DFT results

crystal & symmetry & case & theory & remark & result \\
\hline
lead cadmium sulfide Pb4CdS5 & R-3m & - & HSE06 hybrid DFT & - & calculated band gap E_g 0.92 eV \\
SrPbS2 & P4/mmm & - & PET-OMat-S (machine-learned potential) & - & arithmetic mean of the Voigt and Reuss shear moduli 28.76 GPa; isotropic Young's modulus in the Voigt–Reuss–Hill (VRH) scheme 72.18 GPa; Poisson's ratio (Voigt–Reuss–Hill average) 0.255; longitudinal wave velocity of the polycrystalline aggregate 4.015 km/s; v_t (polycrystal) 2.304 km/s; θ_D from the mean sound velocity 252.4 K \\
LuAu2In2 & I4/mmm & - & HSE12 & doubtful & DOS within ~0.2 eV of E_F 0.335 states/eV per atom \\
ordered KTa0.5Nb0.5O3 & Imm2 & -1% biaxial strain in the (010) plane & r2SCAN meta-GGA & - & volume per atom 12.7 Å³/atom \\
HfV2PtS8 & C2/m & - & HSE06 hybrid DFT & doubtful & calculated band gap E_g 0.22 eV \\
2H-ScCuO2 & P63/mmc & -3% uniaxial strain along [1-100], other dimensions held & r2SCAN meta-GGA & without LO-TO splitting & ω_max(Γ) 766 1/cm \\
In3AlN4 & P-43m & +2% biaxial strain in the (001) plane, other dimensions held & r2SCAN meta-GGA & - & strain energy 10.90 meV/atom; average in-plane normal stress (+ tensile, − compressive) 6.196 GPa \\
Pt5Sn intermetallic & P-62m & - & r2SCAN meta-GGA & - & DOS within ~0.2 eV of E_F 0.729 states/eV per atom \\
hafnium tantalum tungsten silicide Hf4Ta3WSi4 & I-42m & - & DFT (PBEsol) & - & ΔE_f -0.68 eV/atom \\
rubidium calcium tantalum oxide RbCa2TaO5 & Immm & - & r2SCAN meta-GGA & - & calculated smallest direct gap 3.829 eV \\
B2 YRh & Pm-3m & - & DFT (PBEsol) & doubtful & DOS within ~0.2 eV of E_F 0.357 states/eV per atom; avg. Fermi velocity v_F 3.722 10⁵ m/s \\
Ti2InZn intermetallic & P4/mmm & - & DFT (PBEsol) & - & min. optical phonon freq. at Γ (imag. as negative) 105.3 1/cm; 300 K lattice-scattering resistivity in the basal plane 25.45 μΩ cm; c-axis ρ_e-ph at 300 K 70.74 μΩ cm; electron-phonon coupling constant λ 0.311; electronic mean free path at T = 300 K 4.041 nm \\
V2Cu3Ir3 intermetallic & P-6m2 & on the lattice of V2Ru3Ir3 & r2SCAN meta-GGA & - & average nearest-neighbor distance ⟨d_NN⟩ 2.648 Å; mean bond length between the Cu site and its 12 nearest neighbours 2.678 Å \\
HfZr2 & P-6m2 & - & r2SCAN meta-GGA & - & ρλ figure of merit for basal-plane transport 12.93 10⁻¹⁶ Ω m²; bulk resistivity × MFP, c direction 15.67 10⁻¹⁶ Ω m² \\
Ti3Cu intermetallic & Pm-3n & - & BEEF-vdW & - & bulk modulus B 119 GPa \\
vanadium tungsten carbide VW2C2 & Immm & - & HSE06 hybrid DFT & - & ΔE_f -0.19 eV/atom \\
ordered Cu2CdSi0.5Ge0.5S4 & Pm & - & DFT (PBEsol) & - & directionally averaged hole effective mass (harmonic mean) 0.437 m0; arithmetic mean of the Voigt and Reuss shear moduli 30.05 GPa; isotropic Young's modulus in the Voigt–Reuss–Hill (VRH) scheme 80.30 GPa; highest Γ-point phonon frequency of the simulation cell 496.4 1/cm; mixing energy relative to Cu2CdSiS4 and Cu2CdGeS4 in the Pmn21 structure 0.831 meV/atom; Poisson's ratio (Voigt–Reuss–Hill average) 0.336 \\
ordered CsCd0.5Mg0.5IBr2 & I4/mmm & - & DFT (PBEsol) & - & volume per atom 34.4 Å³/atom \\
Nb3V2Cr intermetallic & Cmmm & +3.6% biaxial strain in the (001) plane & rMS-RPBEl & doubtful: it relaxed to a cell whose proportions differ from the given one's by over 8% & DOS within ~0.2 eV of E_F 1.419 states/eV per atom; strain energy 28.15 meV/atom; average in-plane normal stress (+ tensile, − compressive) 8.229 GPa \\
NbRuCo2 intermetallic & P4/mmm & - & r2SCAN meta-GGA & - & volume per atom 12.7 Å³/atom \\
Ti6Zr3C2N & C2/m & - & vdW-DF3-opt2 & - & DOS within ~0.4 eV of E_F 0.858 states/eV per atom \\
indium cobalt bismuth antimonide In4Co4BiSb3 & P-43m & +1% uniaxial strain along [110] & DFT (PBEsol) & - & DOS within ~0.4 eV of E_F 0.751 states/eV per atom; strain energy 0.626 meV/atom; σ (uniaxial, tension positive) 1.040 GPa \\
lanthanum zirconium boride LaZrB4 & P6/mmm & - & DFT (PBEsol) & - & ΔE_f -0.69 eV/atom \\
SrCu2Sn2 intermetallic & C2/m & - & HSE06 hybrid DFT & without LO-TO splitting & ω_max(Γ) 200 1/cm \\
Co2Sn3Pb & Fmm2 & - & WC & doubtful: it includes the strain energy of another functional's geometry & mixing energy relative to CoSn2 and CoPb2 in the I4/mcm structure 17.63 meV/atom \\
yttrium indium aluminum nitride Y2In2AlN5 & R-3m & - & MACE-MPA-0 (machine-learned potential) & - & ΔE_f -0.73 eV/atom \\
ordered Cd0.6Zn0.4Se0.4Te0.6 & R3m & - & DFT-LDA & doubtful: it includes the strain energy of another functional's geometry & ΔE_f -0.41 eV/atom \\
TlLi2PO4 & I-42m & -0.5% uniaxial strain along [100] & PET-MAD-S 1.6 (machine-learned potential) & - & volume per atom 12.4 Å³/atom \\
TaSi4C4Sn & P3m1 & - & r2SCAN meta-GGA & - & ΔE_f 0.13 eV/atom \\
MoPt3 intermetallic & I4/mmm & - & r2SCAN meta-GGA & - & min. optical phonon freq. at Γ (imag. as negative) 122.7 1/cm \\
vanadium molybdenum oxide V2MoO8 & Cmm2 & +2% uniaxial strain along [100] & r2SCAN meta-GGA & - & min. optical phonon freq. at Γ (imag. as negative) -224.1 1/cm; average high-frequency dielectric constant 5.774; mean long-wavelength refractive index 2.403 \\
copper hafnium phosphide CuHfP2 & P4/nmm & - & r2SCAN meta-GGA & - & resistivity ρ at 300 K 25.1 μΩ cm \\